Crystal & Space group & System & Method & Remark & Result \\
\hline
shorted parallel-plate capacitor made of (0001)-oriented WZ Zn$_{0.67}$Mg$_{0.33}$O and (111)-oriented, carbon-terminated TiC electrodes & - & 8 cation planes thick, ordered alloy with zigzag chains of the rarer cation, rock-salt TiC strained to fit the film, single domain, at the interface that the polarization points away from & r2SCAN+rVV10 & not checked against measurements; the electrode is strained by up to 6.1%; an electrode reconstructed; an interface reacted; the film reconstructed here & areal density of contacts between zinc in the film and titanium in the electrode 3.7 per nm²; shortest distance from a film zinc atom to an electrode titanium atom 2.80 Å; average Zn–Ti contact length (Zn in the film, Ti in the electrode) 2.80 Å \\
OH-terminated α-Al$_2$O$_3$(0001) with 15.3 bridging OH nm⁻² & - & band of the antisymmetric Si-C stretch of CH3 bonded to Si (mixed with the Al-O stretch of OH bonded to two Al; rock of CH3 bonded to Si; 2 modes per cell) at the reacting site before the step O-SiMe3* + TiCl4 → O-TiCl3* + SiMe3Cl (earlier: SiMe3(NMe2) binds at O-H and loses NMe2 as HNMe2), cell area 1.4 nm² & rev-vdW-DF2 & - & average length of the stretching bonds 1.893 Å \\
HfO$_2$ (hafnium oxide) & Pca2$_1$ & ($\mathrm{Y_{Hf}}$–$\mathrm{Ta_{Hf}}$) defect complex, charge +1, spin 1/2, about C1 symmetry, nucleus: Hf with 7 O at 2.08 to 2.25 Å, 2.11 Å from the atom with the most spin & r2SCAN on HSE06 geometries & the electron may be partly the host's own & net spin within the atom's Voronoi cell -0.011 electrons \\
gallium zinc oxide (amorphous, 5 Ga per 1 Zn) & - & O atom (bonded to 3 Ga; 3.07 Å from the defect) at an O vacancy holding one H (charge +1; as H on metal; the missing O was bonded to 3 Ga; nearest metals Ga at 1.9 Å, Ga at 2.0 Å, Ga at 2.1 Å, Ga at 3.0 Å and Ga at 3.5 Å) & LAK on r2SCAN geometries & such values missed their lab check; a learned potential made the glass & oxygen-17 quadrupolar coupling C_Q 2.16 MHz \\
indium zinc oxide (amorphous, 2 In per 1 Zn) & - & O atom (bonded to 2 In and 1 Zn; 2.77 Å from the defect) at two interstitial H from a split H2 (charge 0; as one H on metal and a hydroxyl; the metals nearest to either H are Zn at 1.6 Å, Zn at 1.7 Å, In at 2.6 Å, Zn at 2.6 Å and In at 2.6 Å) & HSE06 on r2SCAN geometries & such values missed their lab check; a learned potential made the glass & oxygen-17 quadrupolar coupling C_Q 4.77 MHz \\
amorphous In-Ga-Zn oxide (In:Ga:Zn = 5:1:6) & - & In atom (with a share of the trapped electrons; neighbours O at 2.11, 2.16, 2.22, 2.34 and 2.42 Å; nearest metal In at 2.90 Å; 2.87 Å from the defect) at interstitial H (charge -1; as a hydroxyl; nearest metals Zn at 2.3 Å, Zn at 2.4 Å, Zn at 2.5 Å, In at 2.9 Å and Zn at 2.9 Å) & LAK ΔSCF on r2SCAN geometries & not checked against measurements; a learned potential made the glass; it may ionize in a larger cell; metals trap two of the electrons, and in HSE06 such forms are almost never as stable as charge +1; includes a lasting rearrangement of the glass; without the cell's charged background, about 0.2 eV higher per unit of positive charge & XPS chemical shift ΔE$_b$ of the In 3d level relative to its mean in the defect-free film -0.46 eV \\
one HF molecule on free-standing graphene with a six-atom hole (one ring) & - & - & RPBE-D3(0) on r2SCAN+rVV10 geometries & r2SCAN+rVV10 missed its lab check on the few such cases measured; one such state, which may not be the lowest & energy of the dissociatively chemisorbed state relative to the isolated molecule and sheet -3.96 eV \\
reaction AlH2(dmap)* → AlH(dmap)* + H* on Ni(111) & - & dmap: 1-dimethylamino-2-propoxide & optB88-vdW//rev-vdW-DF2 & the same calculation in rev-vdW-DF2 missed its lab check; no saddle, as the path falls straight to the products; further bonds break past the saddle; the top lies below the separated reactants or products & top of the proposed energy profile, referenced to the adsorbed reactant -0.05 eV; highest energy on the proposed pathway, relative to the vapour-phase reactant -2.42 eV \\
indium gallium oxide (amorphous, 1 In per 1 Ga) & - & Ga atom (bonded to 4 O at 1.83 to 1.85 Å), quenched structure 5, no defects & LAK on r2SCAN geometries & such values missed their lab check; a learned potential made the glass & quadrupole interaction constant C_Q of the ⁷¹Ga nucleus -7.0 MHz \\
MoO$_2$I$_2$* + Al* → MoO$_2$I* + AlI* over Mo(110) at an Al precoverage of 14.3 per nm² & - & surface cell area 1.12 nm² & RPBE//rev-vdW-DF2 & it may split as it lands; only an estimate, as no saddle converged & E$_a$ relative to separately adsorbed reactants 0.49 eV \\
the reaction HI* → H* + I* on Al/Co-terminated CoAl(110) precovered with 3.3 I per nm² & - & 0.91 nm² cell & harmonic transition-state theory on r2SCAN+rVV10//rev-vdW-DF2 & the same calculation in rev-vdW-DF2 missed its lab check on clean surfaces' barriers; the saddle is mainly another motion than the bond's breaking; the slab's lower magnetic state isn't used & log10 k$_{fwd}$ (s⁻¹) at 200 °C 12.5; log10 k$_{fwd}$ (s⁻¹) at 300 °C 12.5; log10 k$_{fwd}$ (s⁻¹) at 400 °C 12.5; log10 of the backward rate constant in site⁻¹ s⁻¹ at 300 °C and unit coverages -11.4 \\
amorphous SiO$_2$ slab bearing 1.4 free OH groups per square nanometer & - & one impact of a neutral 25 eV Ne atom, incident along the normal, aimed at a point 0.1 Å from the highest Si atom, on a line that passes 1.28 Å from O at the top and 1.96 Å from H 0.1 Å above the top, slab at 0 K & r2SCAN molecular dynamics & the total energy wasn't well conserved; one trajectory, not a mean; a learned potential made the glass & largest recoil energy imparted to any one oxygen atom of the target 4.15 eV; largest recoil energy imparted to any one silicon atom of the target 4.71 eV; largest recoil energy imparted to any one hydrogen atom of the target 1.11 eV \\
CH$_2$OH on the dmpd-covered Ru(10$\bar{1}$5) surface (1.2 dmpd nm⁻²) & - & 1.69 nm² cell, dmpd: 2,4-dimethylpentadienyl & rev-vdW-DF2 & - & shortest C-Ru distance (adsorbate C, surface Ru) 2.09 Å; shortest O-Ru distance (adsorbate O, surface Ru) 2.21 Å; C-H bond length of the adsorbed species 1.10 Å; C-O bond length of the adsorbed species 1.47 Å; O-H bond length of the adsorbed species 0.99 Å \\
one F atom replacing one O atom in a-Ga$_2$O$_3$ & - & at the position of a host O atom formerly bound to Ga (1.82 Å), Ga (1.91 Å) and Ga (1.95 Å) & DD-PBE0 & a learned potential made the glass; not checked against measurements; one site in one model & Fermi level, counted upwards from the conduction band minimum, at which the ion takes two electrons and parts into a neutral O vacancy and a distant ion (charge +1) -0.33 eV \\
thermal ALD of W on W(110) from WH2Cp2, then O2, then CH3OH & - & doses: 10 Pa for 2 s then 100 Pa for 10 s then 100 Pa for 10 s, with 5 s purges & a mean-field microkinetic model on r2SCAN+rVV10//rev-vdW-DF2 (worse than guessing on published processes) & this model missed its lab check; the precursor already loosens a ligand as it lands; the model has no sink for the precursor's carbon, so any that stays limits growth; no sign that the precursor is stable; saturation is unsure, as dense layers rebuild the surface & top of the ALD temperature window over a 50 to 400 °C sweep 250 °C \\
the product complex of the gas-phase ligand exchange TaH3I2 + AlH3 → TaH4I + AlH2I & - & singlet & ωB97X-D3(BJ) & - & entropy difference ΔS vs. free reactants (298 K, 1 bar) -165.2 J/(mol K); bond length d_Ta–Al of the additional bond between the two reacting species 2.64 Å; Ta-Al MBO (additional reactant–reactant bond) 0.47; bond length d_Ta–H of the additional bond between the two reacting species 1.98 Å; Ta-H MBO (additional reactant–reactant bond) 0.37; bond length d_H–Al of the additional bond between the two reacting species 1.68 Å \\
CF$_3$C(O)CC(CF$_3$)O/Ir(100) & - & - & rev-vdW-DF2 & - & shortest O-Ir distance (adsorbate O, surface Ir) 2.11 Å; shortest C-Ir distance (adsorbate C, surface Ir) 2.04 Å; O-C bond length of the adsorbed species 1.37 Å; longest carbon-carbon bond length in the adsorbate 1.53 Å; C-F bond length of the adsorbed species 1.35 Å \\
Ge(100)-(2×1), with one H on each dimer atom & - & etch step (*Ge)2(*GeH)Ge• + CHF3(g) → (*Ge)2(*GeH)GeF + CHF2(g) (the dangling bond taking F from CHF3), 1.28 nm² cell & rev-vdW-DF2//r2SCAN+rVV10 & r2SCAN+rVV10 missed its lab check on barriers; semilocal DFT tends to lower or remove radicals' barriers & E(TS) − E(adsorbed reactants) 1.23 eV; ΔE$_{TS}$ vs. isolated reactants 1.05 eV; backward barrier from the surface-bound products 0.53 eV; max(E$_{later}$ − E$_{earlier}$) over all pairs of states on the reaction pathway, desorption included 1.23 eV \\
the first transition state in the aqueous cleavage of the Si-Ge bond of Si(GeH3)(OH)F-GeH3 (a cluster model of SiGe) by water & - & 3 further explicit waters, in pure water, associative path; at this point: Si-O forms and 2 H transfers & B3LYP-D4/C-PCM & - & r(Si–Ge_leaving) 2.409 Å; magnitude of the unstable-mode frequency 364 cm-1; silicon–oxygen separation along the forming bond 1.791 Å; bond angle between the attacking and departing groups 91 deg \\
the aqueous cleavage of the Zn-Se bond of Zn(OH)(H2O)2-SeH (a cluster model of ZnSe) by OH⁻ & - & 3 further explicit waters, etchant at 1 mol/L, hydrolysis & PBE0-D3(BJ)/SMD//B3LYP-D4 & this method missed its lab check; the metal has fewer neighbors than in many solids, so may react far more easily than its film; the metal may hold too few waters; ωB97M-V's barriers on metals are below measured ones & ΔG‡ at 25 °C (maximum rise in G from the reactants or any prior minimum) 46.8 kJ mol⁻¹; log10 of the Eyring rate constant per bond (s⁻¹) at 25 °C and 1 M etchant 4.6 \\
sinoite (disilicon dinitride oxide) & - & ($\mathrm{P_{Si}}$–$\mathrm{B_{Si}}$) defect complex, charge 0, C1 symmetry, local vibrational mode: the 2nd highest of 2, mostly of atoms other than the defect's P and B, in a phonon gap & RPBE at r2SCAN's lattice & its lab check passed, but had no case like this & harmonic wavenumber ν̃ 853 cm-1 \\
fifth transition state in the aqueous oxidation of the Cd-Se bond of Cd(OH)(H2O)2-SeH (a cluster model of CdSe) by Br2 & - & 3 further explicit waters, etchant at 1 mol/L, multistep oxidation; at this point: Cd-Se breaks & ωB97M-V/SMD//B3LYP-D4 & the vibrations don't confirm a saddle & WBI(Cd–Se_leaving) 0.06; charge of the central Cd in Knizia's intrinsic atomic orbital scheme 1.50 e; IAO atomic charge on the departing Se atom 0.09 e \\
HfB2 & P6/mmm & AlB2-type structure, in shear on (0001) along [1-100], other stresses relaxed & r²SCAN & past the first instability in r2SCAN & strain perpendicular to the slip plane at a shear strain of 24.5% 7.5 %; strain perpendicular to the slip plane at a shear strain of 28% 9.5 %; strain perpendicular to the slip plane at a shear strain of 31.5% 11.5 % \\
rutile germanium dioxide & - & $\mathrm{Cd_{Ge}}$ center, total magnetization (μB): 1 for q = -1, 0 for q = -2 & r²SCAN & this method missed its lab check & (1-/2-) thermodynamic transition level above the valence band edge 0.91 eV; (1-/2-) thermodynamic transition level below the conduction band edge 1.59 eV \\
CuCl$_2$(001) & - & reaction Cu* + 2 Cl* + 2 CH3SH(g) → Cu vacancy + Cu(SCH3)2(g) + 2 HCl(g) at a top Cu atom (originally bonded to 4 Cl), 1.67 nm² surface cell & r2SCAN+rVV10 & this method missed its lab check on which materials etch; a lower magnetic state may exist & overall energy of reaction per atom etched 3.58 eV \\
bixbyite indium oxide & - & $\mathrm{Zn_{In}}$ center, In site type: 6 × O at mean 2.19 Å, spin polarization 2 μB at q = +1 and 1 μB at q = 0 & HSE & the same atoms are lower as another defect & (1+/0) thermodynamic transition level above the valence band edge 0.53 eV; (1+/0) thermodynamic transition level below the conduction band edge 2.08 eV \\
wurtzite ZnO & P63mc & Ag on Zn's site next to Si on Zn's site, charge +2, spin 1/2, about C1 symmetry, nucleus: Zn with 4 O at 1.96 to 2.02 Å, 2.95 Å from the atom with the most spin & DD-PBE0 on HSE06 geometries & the isotropic part lacks core polarization & isotropic hyperfine coupling constant of ⁶⁷Zn -5.91 MHz; ⁶⁷Zn anisotropic hyperfine constant b (A∥ = a + 2b) -0.86 MHz \\
wurtzite GaN & P63mc & As on N's site next to Mn on Ga's site, charge +1, spin 3/2, about Cs symmetry, nucleus: Mn with 3 N at 1.89 to 1.90 Å and 1 As at 2.28 Å, part of the defect and with the most spin & DD-PBE0 on HSE06 geometries & - & net spin within the atom's Voronoi cell 3.103 electrons \\
additional Ar atom in a-Ru$_{50}$Ta$_{50}$ & - & avg. across cells & r²SCAN & not checked against measurements; a site's energy may be too low, if the glass itself settled; a most stable site has a host atom moved to another place, and a lower one may have been missed; the chain of hops may not join up in DFT; a learned potential made the glass & zero-point correction to the activation energy of diffusion 0.00 eV \\
ZnTe (zinc telluride) & F$\bar{4}$3m & $\mathrm{Al_{Zn}}$ center, charge +1, Td symmetry, local vibrational mode: the only one, 3-fold degenerate & HSE06 at r2SCAN's lattice & - & vibrational wavenumber in the harmonic approximation using a cell with 64 sites and a single k point 311 cm-1 \\
the aqueous cleavage of the Si-N bond of Si(NH2)2(OH)-NHSiH3 (a cluster model of silicon nitride) by HF & - & 6 further explicit waters, etchant at 1 mol/L, an alternative to the lowest path found, associative path & ωB97M-V/SMD//B3LYP-D4 & this method missed its lab check; rough, as a constrained structure stands in for a saddle; ωB97M-V's Si-N barriers are far below those from measured etch rates & ΔG‡ at 25 °C (maximum rise in G from the reactants or any prior minimum) 52.0 kJ mol⁻¹ \\
orthorhombic Hf$_{0.5}$Zr$_{0.5}$O$_2$(100) slab supported on non-crystalline SiO$_2$ & - & Zr atom (bonded to 6 O at 2.05 to 2.22 Å and 1 Cl at 2.40 Å; bonded to the added Cl; 1.7 Å into the orthorhombic Hf0.5Zr0.5O2 from the interface) at an O vacancy with added Cl (charge +1; 0.6 Å into the orthorhombic Hf0.5Zr0.5O2 from the interface) in a stack & PBEsol ΔSCF on HSE06 geometries & atoms' shifts narrowly missed their lab check; one small model of the interface; the alloy is an ordered stand-in & defect-induced shift in the Zr 3d binding energy of the same atom 0.36 eV; Zr 3d binding-energy shift excluding final-state screening, vs. the same atom with no defect 0.45 eV; ΔE$_B$^final(Zr 3d), screening term only, vs. the same atom without the defect -0.09 eV \\